1. sapphire (Al2O3), Ag_{i}, in its lowest form at each charge: DD-r2SCAN (remark: the same atoms are lower as another defect; the supercell may bias an open shell's anisotropy; not checked against measurements) lowest principal value of the defect elastic dipole, q = +3, Fermi energy at the valence-band maximum (expansion positive) 20.5 eV, intermediate principal value of the elastic dipole tensor (positive = expansive) for charge state +3, Fermi level at the VBM 20.5 eV, most positive principal value of the elastic dipole tensor for charge state +3, Fermi level pinned at the VBM (positive for an expansive defect) 60.4 eV
2. 4H-SiC, Mg_{Si}-Mg_{Si} pair, in its lowest form at each charge: HSE06 (remark: the spin is unsure; not checked against measurements) minimum principal component of the elastic dipole tensor for q = 0 (positive = expansive) 17.3 eV, intermediate eigenvalue of the elastic dipole tensor in charge state 0 (positive for lattice expansion) 22.4 eV, elastic dipole tensor, max. principal value (q = 0, > 0 for expansion) 25.9 eV
3. HfO2 (No. 29), Ta_{Hf}-La_{Hf} pair, in its lowest form at each charge: r²SCAN (remark: the supercell may bias an open shell's anisotropy; not checked against measurements) lowest principal value of the defect elastic dipole, q = -3, Fermi energy at the valence-band maximum (expansion positive) 16.0 eV, intermediate principal value of the elastic dipole tensor (positive = expansive) for charge state -3, Fermi level at the VBM 21.0 eV, most positive principal value of the elastic dipole tensor for charge state -3, Fermi level pinned at the VBM (positive for an expansive defect) 39.9 eV
4. wurtzite AlN, Vac_{N}-Hf_{Al} pair, in its lowest form at each charge: r²SCAN (remark: not checked against measurements) lowest principal value of the defect elastic dipole, q = -1, Fermi energy at the valence-band maximum (expansion positive) 1.8 eV, intermediate principal value of the elastic dipole tensor (positive = expansive) for charge state -1, Fermi level at the VBM 11.1 eV, most positive principal value of the elastic dipole tensor for charge state -1, Fermi level pinned at the VBM (positive for an expansive defect) 15.1 eV
5. quartz-type GeO2, Pd_{i}, in the lowest form on its migration path: HSE06 (remark: a rival form or path lies close; not checked against measurements) minimum principal component of the elastic dipole tensor for q = 0 (positive = expansive) 2.2 eV, intermediate eigenvalue of the elastic dipole tensor in charge state 0 (positive for lattice expansion) 3.8 eV, elastic dipole tensor, max. principal value (q = 0, > 0 for expansion) 8.2 eV
6. monoclinic ZrO2 (No. 14), Vac_{O}-Nb_{Zr} pair, in its lowest form at each charge: HSE06 (remark: not checked against measurements) lowest principal value of the defect elastic dipole, q = +1, Fermi energy at the valence-band maximum (expansion positive) -9.3 eV, intermediate principal value of the elastic dipole tensor (positive = expansive) for charge state +1, Fermi level at the VBM -8.0 eV, most positive principal value of the elastic dipole tensor for charge state +1, Fermi level pinned at the VBM (positive for an expansive defect) -3.4 eV
7. diamond cubic Si, Ga_{Si}-Au_{Si} pair, in its lowest form at each charge: DD-r2SCAN lowest principal value of the defect elastic dipole, q = -1, Fermi energy at the valence-band maximum (expansion positive) -4.8 eV, intermediate principal value of the elastic dipole tensor (positive = expansive) for charge state -1, Fermi level at the VBM 3.9 eV, most positive principal value of the elastic dipole tensor for charge state -1, Fermi level pinned at the VBM (positive for an expansive defect) 12.3 eV